DFT results

MACE-MPA-0 (machine-learned potential) predicts that La2Ir2Ag (space group Cmmm) has a bulk modulus of 81 GPa.
SevenNet-0 (machine-learned potential) predicts that TaScBa₂O₆ (space group P4/mmm) has a bulk modulus of 140 GPa.
PBEsol predicts that MnCrAs₂ (space group Pmn2₁) has a bulk modulus of 155 GPa.
PBEsol gives InSbO₂ (space group R3̄m) a bulk modulus of 124 GPa.